First-principles data

Sn3Ni3Au (Cm) was studied in HSE06, where its calculated energy gap equals 0.00 eV.